DFT results

PBEsol+DMFT gives Ni2In3 (P-3m1) a long-time d-shell moment in the paramagnet (maximum over sites) of 0.046 μ_B, a largest instantaneous d-electron local moment of 0.954 μ_B and a quasiparticle mass enhancement of 1.215.

PBEsol+DMFT gives MnRu (No. 123) a long-time d-shell moment in the paramagnet (maximum over sites) of 1.401 μ_B, a largest instantaneous d-electron local moment of 2.473 μ_B and a quasiparticle mass enhancement of 2.550.

PBEsol+DMFT gives Co2IrZr3 (No. 164) (on the lattice of Ti3IrCo2) a long-time d-shell moment in the paramagnet (maximum over sites) of 0.405 μ_B, a largest instantaneous d-electron local moment of 1.432 μ_B and a quasiparticle mass enhancement of 1.298.

PBEsol+DMFT predicts that L12 Ir3Ti (No. 221) (at 8 GPa) has a long-time d-shell moment in the paramagnet (maximum over sites) of 0.035 μ_B, a largest instantaneous d-electron local moment of 1.568 μ_B and a quasiparticle mass enhancement of 1.014.

PBEsol+DMFT gives W7Nb (No. 123) a long-time d-shell moment in the paramagnet (maximum over sites) of 0.083 μ_B, a largest instantaneous d-electron local moment of 1.692 μ_B and a quasiparticle mass enhancement of 1.010.

PBEsol+DMFT gives SnNi7 (No. 225) a long-time d-shell moment in the paramagnet (maximum over sites) of 0.298 μ_B, a largest instantaneous d-electron local moment of 1.050 μ_B and a quasiparticle mass enhancement of 2.053.

PBEsol+DMFT gives IrTiGe (No. 187) a long-time d-shell moment in the paramagnet (maximum over sites) of 0.200 μ_B, a largest instantaneous d-electron local moment of 1.615 μ_B and a quasiparticle mass enhancement of 1.167.

PBEsol+DMFT gives Ni3AuC (Pm-3m) a long-time d-shell moment in the paramagnet (maximum over sites) of 0.195 μ_B, a largest instantaneous d-electron local moment of 1.060 μ_B and a quasiparticle mass enhancement of 1.578.

PBEsol+DMFT gives GaNiSe2 (No. 115) a long-time d-shell moment in the paramagnet (maximum over sites) of 0.894 μ_B and a largest instantaneous d-electron local moment of 1.036 μ_B.

PBEsol+DMFT gives Nb2Sn2PtS10 (No. 164) (at 4 GPa) a long-time d-shell moment in the paramagnet (maximum over sites) of 0.212 μ_B, a largest instantaneous d-electron local moment of 1.683 μ_B and a quasiparticle mass enhancement of 1.158.

PBEsol+DMFT gives Au2Pd (No. 12) a long-time d-shell moment in the paramagnet (maximum over sites) of 0.016 μ_B, a largest instantaneous d-electron local moment of 0.619 μ_B and a quasiparticle mass enhancement of 1.021.

PBEsol+DMFT predicts that TiSn2Te2Se4 (No. 12) (-3% biaxial strain in the (001) plane) has a long-time d-shell moment in the paramagnet (maximum over sites) of 0.079 μ_B, a largest instantaneous d-electron local moment of 1.453 μ_B and a quasiparticle mass enhancement of 1.045.